Simulation summary

Calculations on the reaction Ru(tmm)* → Ru(CH2C(CH)CH2)* + H* on Ru(10-11) (tmm: trimethylenemethane) with harmonic transition-state theory on RPBE//rev-vdW-DF2 yield a log10 of the forward rate constant in s⁻¹ at 200 °C of 8.7, a log10 of the forward rate constant in s⁻¹ at 300 °C of 9.5, a log10 of the forward rate constant in s⁻¹ at 400 °C of 10.0 and a lg(k$_{rev}$/s⁻¹) at 300 °C, site-normalised, unit coverages of 7.3.
Calculations on the elementary step SiF$_3$* → SiF$_2$* + F* on the Si-terminated (011) surface of PtSi (axes b < a < c) with harmonic transition-state theory on r2SCAN+rVV10//rev-vdW-DF2 (remark: the same calculation in rev-vdW-DF2 missed its lab check on barriers) yield a log10 of the forward rate constant in s⁻¹ at 200 °C of 4.9, a log10 of the forward rate constant in s⁻¹ at 300 °C of 6.3, a log10 of the forward rate constant in s⁻¹ at 400 °C of 7.2 and a lg(k$_{rev}$/s⁻¹) at 300 °C, site-normalised, unit coverages of 5.5.
With harmonic transition-state theory on optB88-vdW//rev-vdW-DF2, we obtain for NH$_3$* dissociation to NH$_2$* + H* on C/Mo(321) with 9.0 C atoms/nm² (supercell area of 1.11 nm²) (remark: the same calculation in rev-vdW-DF2 missed its lab check on clean surfaces' barriers; the surface itself rearranges; the search may have missed a lower arrangement of the layer; may include a further rebuilding of the surface) a log10 of the forward rate constant in s⁻¹ at 200 °C of 3.3, a log10 of the forward rate constant in s⁻¹ at 300 °C of 4.8 and a log10 of the forward rate constant in s⁻¹ at 400 °C of 5.9.
Calculations on CH$_3$_ads → CH$_2$_ads + H_ads on silicon-terminated Mo$_3$Si(110) with harmonic transition-state theory on r2SCAN+rVV10//rev-vdW-DF2 (remark: the same calculation in rev-vdW-DF2 missed its lab check on barriers) yield a log10 of the forward rate constant in s⁻¹ at 200 °C of 3.1, a log10 of the forward rate constant in s⁻¹ at 300 °C of 4.6, a log10 of the forward rate constant in s⁻¹ at 400 °C of 5.7 and a lg(k$_{rev}$/s⁻¹) at 300 °C, site-normalised, unit coverages of 10.8.
Calculations on the dissociation of adsorbed Rh(C$_2$H$_5$) into adsorbed Rh and adsorbed C$_2$H$_5$ on the mixed Al/Rh-terminated RhAl(110) surface with harmonic transition-state theory on r2SCAN+rVV10//rev-vdW-DF2 (remark: the same calculation in rev-vdW-DF2 missed its lab check on barriers) yield a log10 of the forward rate constant in s⁻¹ at 200 °C of 4.0, a log10 of the forward rate constant in s⁻¹ at 300 °C of 5.5, a log10 of the forward rate constant in s⁻¹ at 400 °C of 6.6 and a lg(k$_{rev}$/s⁻¹) at 300 °C, site-normalised, unit coverages of 10.3.
With harmonic transition-state theory on RPBE//rev-vdW-DF2, we obtain for the reaction Al(CH3)BrCl* → Al(CH3)Br* + Cl* on Al/Sc-terminated Al3Sc(111) a log10 of the forward rate constant in s⁻¹ at 200 °C of 10.5, a log10 of the forward rate constant in s⁻¹ at 300 °C of 10.8, a log10 of the forward rate constant in s⁻¹ at 400 °C of 11.1, a lg(k$_{rev}$/s⁻¹) at 300 °C, site-normalised, unit coverages of 9.4 and a log10 of the reactive sticking probability at 300 °C of 0.0.
With harmonic transition-state theory on r2SCAN+rVV10//rev-vdW-DF2, we obtain for the reaction H2* + Cl* → HCl* + H* on Ni-terminated δ-Ni2Si(100) (axes b < a < c) (remark: the same calculation in rev-vdW-DF2 missed its lab check on barriers; only an estimate, as no saddle converged) a log10 of the site-normalized forward rate constant in s⁻¹ at unit coverages, 200 °C of 1.0, a log10 of the site-normalized forward rate constant in s⁻¹ at unit coverages, 300 °C of 3.1, a log10 of the site-normalized forward rate constant in s⁻¹ at unit coverages, 400 °C of 4.6 and a lg(k$_{rev}$/s⁻¹) at 300 °C, site-normalised, unit coverages of 12.5.
With harmonic transition-state theory on r2SCAN+rVV10//rev-vdW-DF2, we obtain for the reaction hfac* + O* → CF3C(O)CC(CF3)O* + OH* on Ir(111) (hfac: hexafluoroacetylacetonate) (remark: the same calculation in rev-vdW-DF2 missed its lab check on barriers) a log10 of the site-normalized forward rate constant in s⁻¹ at unit coverages, 200 °C of 0.1, a log10 of the site-normalized forward rate constant in s⁻¹ at unit coverages, 300 °C of 2.5, a log10 of the site-normalized forward rate constant in s⁻¹ at unit coverages, 400 °C of 4.2 and a lg(k$_{rev}$/s⁻¹) at 300 °C, site-normalised, unit coverages of 3.7.
Calculations on the dissociation of CH$_2$OH* into HCHO* and H* on Si-terminated hexagonal MoSi$_2$(10$\bar{1}$1) with harmonic transition-state theory on RPBE//rev-vdW-DF2 (remark: the surface itself rearranges) yield a log10 of the forward rate constant in s⁻¹ at 200 °C of 8.2, a log10 of the forward rate constant in s⁻¹ at 300 °C of 9.0 and a log10 of the forward rate constant in s⁻¹ at 400 °C of 9.7.
Calculations on the step in which adsorbed Al(CH$_3$)$_2$Cl and adsorbed IrF$_6$ react to give adsorbed Al(CH$_3$)$_2$ClF and adsorbed IrF$_5$ on Al/Ir-terminated IrAl(110) with harmonic transition-state theory on r2SCAN+rVV10//rev-vdW-DF2 (remark: the same calculation in rev-vdW-DF2 missed its lab check on barriers; the surface itself rearranges; further bonds break past the saddle) yield a log10 of the site-normalized forward rate constant in s⁻¹ at unit coverages, 200 °C of 10.2, a log10 of the site-normalized forward rate constant in s⁻¹ at unit coverages, 300 °C of 10.7 and a log10 of the site-normalized forward rate constant in s⁻¹ at unit coverages, 400 °C of 11.0.
Calculations on the dissociation of adsorbed CCHCHCO into adsorbed CCHCHC and O on O-precovered Rh(111) (6.0 O atoms per nm²) (supercell area of 1.01 nm²) with harmonic transition-state theory on RPBE//rev-vdW-DF2 (remark: the layer rearranges into a higher form than its reference, and a lower one may exist) yield a log10 of the forward rate constant in s⁻¹ at 200 °C of -14.5, a log10 of the forward rate constant in s⁻¹ at 300 °C of -9.7, a log10 of the forward rate constant in s⁻¹ at 400 °C of -6.4 and a lg(k$_{rev}$/s⁻¹) at 300 °C, site-normalised, unit coverages of -0.5.
Calculations on dissociation of adsorbed AlH(CH$_3$)Br into adsorbed AlH(CH$_3$) and an adsorbed Br atom on Al-terminated γ-TiAl(110) with harmonic transition-state theory on rev-vdW-DF2 (remark: this method missed its lab check on barriers) yield a log10 of the forward rate constant in s⁻¹ at 200 °C of 11.1, a log10 of the forward rate constant in s⁻¹ at 300 °C of 11.4, a log10 of the forward rate constant in s⁻¹ at 400 °C of 11.6, a lg(k$_{rev}$/s⁻¹) at 300 °C, site-normalised, unit coverages of 12.0 and a log10 of the reactive sticking probability at 300 °C of 0.0.